Calculated properties

Compound; Symmetry; Method; Remark; Result; measured
rhombohedral RbSe₃Br; R3m; DFT-PBEsol; doubtful; hole mass (harmonic mean over directions) 2.409 m_e; -
orthorhombic MgCd₃Se₂Te₂; Cmm2; mTASK; -; hole mass (harmonic mean over directions) 0.403 m_e; -
monoclinic CsNaGe₂H₆; Pm; TASK; doubtful; hole mass (harmonic mean over directions) 1.448 m_e; -
rhombohedral Al₇P₅As₂; R3m; SCAN+rVV10; -; hole mass (harmonic mean over directions) 0.420 m_e; -
cubic Fr₂LuAgI₆; Fm3̄m; DFT-r2SCAN; -; "hole mass (harmonic mean over directions) 0.560 m_e; highest zone-centre vibration of the computed cell 135.3 cm⁻¹"; -
rhombohedral NaMgBi; R3̄m; DFT-PBEsol; doubtful: the gap is so narrow that the bands may be inverted; hole mass (harmonic mean over directions) 0.066 m_e; -
HgInI; F-43m; DFT (LDA); -; hole mass (harmonic mean over directions) 0.164 m_e; -
tetragonal Ba₃STe₂; I4/mmm; PBEsol+D3; -; hole mass (harmonic mean over directions) 0.355 m_e; -
tetragonal Sc₂SiO₅; I4₁/amd; DFT-PBEsol; -; "hole mass (harmonic mean over directions) 1.714 m_e; shear modulus (Hill average) 91.77 GPa; Young's modulus (Hill average) 234.0 GPa; elastic constant C11 348.1 GPa; elastic constant C12 120.3 GPa"; -
rhombohedral CsIrSe₂; R3̄m; DFT-r2SCAN; -; hole mass (harmonic mean over directions) 0.697 m_e; -
monoclinic Sc₄O₄I₃Br; Cm; rVV10; -; "hole mass (harmonic mean over directions) 0.687 m_e; shear modulus (Hill average) 19.20 GPa; Young's modulus (Hill average) 49.38 GPa; highest zone-centre vibration of the computed cell 557.3 cm⁻¹; Poisson's ratio (Hill average) 0.286"; -
trigonal HfSn₃S₄Se₄; P3m1; DFT-r2SCAN; doubtful; hole mass (harmonic mean over directions) 0.568 m_e; -
rhombohedral HfZrRh₂As₂; R3m; DFT-r2SCAN; -; hole mass (harmonic mean over directions) 0.298 m_e; -
tetragonal Mg₂CdHgTe₄; I4̄; BEEF-vdW; -; "hole mass (harmonic mean over directions) 0.262 m_e; shear modulus (Hill average) 12.24 GPa; Young's modulus (Hill average) 32.56 GPa; elastic constant C11 41.49 GPa; elastic constant C12 26.89 GPa"; -
rhombohedral CsInO₂; R3̄m; DFT-PBEsol; -; "hole mass (harmonic mean over directions) 0.877 m_e; shear modulus (Hill average) 43.88 GPa; Young's modulus (Hill average) 113.7 GPa; elastic constant C11 174.0 GPa; elastic constant C12 73.30 GPa"; -
trigonal GeSn₂Se₂Te; P3m1; BEEF-vdW; doubtful; hole mass (harmonic mean over directions) 0.216 m_e; -
monoclinic LaLuS₂F₂; C2/m; r2SCAN+D4; -; hole mass (harmonic mean over directions) 0.589 m_e; -
rhombohedral Na₃AuC₄N₄; R3c; r2SCAN+SOC; doubtful; hole mass (harmonic mean over directions) 4.238 m_e; -
MgCd3Hg2Se6; P3m1; DFT-r2SCAN; -; hole mass (harmonic mean over directions) 0.161 m_e; -
tetragonal BeTlAlSe₄; I4̄; DFT-r2SCAN; -; hole mass (harmonic mean over directions) 0.353 m_e; -
BiSbTe2I2; Pm; vdW-DF3-opt2; -; hole mass (harmonic mean over directions) 0.594 m_e; -
RbKH2I4; I222; DFT (LDA); -; hole mass (harmonic mean over directions) 0.667 m_e; -
tetragonal K₂Mg₂SbBi; P4mm; DFT-r2SCAN; doubtful; hole mass (harmonic mean over directions) 0.524 m_e; -
rhombohedral Sn₃H₁₂GaN; R3m; vdW-DF2; -; hole mass (harmonic mean over directions) 1.654 m_e; -
CuAu-ordered CuGaS2; P-4m2; DFT (LDA); -; hole mass (harmonic mean over directions) 0.324 m_e; CuGaS2 (phase not stated): hole mass = 0.69 m_e (average)
tetragonal ordered In₀.₈Al₀.₂Sb; I4̄; DFT-r2SCAN; -; hole mass (harmonic mean over directions) 0.068 m_e; -
CsAuMnTe2; Cmme; r2SCAN+rVV10; not the ground state; "hole mass (harmonic mean over directions) 0.883 m_e; largest spin moment on one atom 4.526 μB"; -
orthorhombic MgZnSn₂O₆; Imm2; DFT-r2SCAN; doubtful; hole mass (harmonic mean over directions) 1.353 m_e; -
monoclinic ordered CdS₀.₇₅Te₀.₂₅; Pm; TM; -; hole mass (harmonic mean over directions) 0.295 m_e; -
triclinic Si₂Sb₂Te₃Se₃; P1; rVV10; -; "hole mass (harmonic mean over directions) 0.385 m_e; shear modulus (Hill average) 13.45 GPa; Young's modulus (Hill average) 34.76 GPa; highest zone-centre vibration of the computed cell 486.2 cm⁻¹; energy of mixing from SiSbTe3 and SiSbSe3 in the R-3 structure 4.247 meV/atom; Poisson's ratio (Hill average) 0.292"; -
rhombohedral Ca₄N₂HBr; R3̄m; TASK; doubtful; hole mass (harmonic mean over directions) 3.361 m_e; -
monoclinic Ba₂Mg₂TeSe₃; Pm; TASK; doubtful; hole mass (harmonic mean over directions) 0.476 m_e; -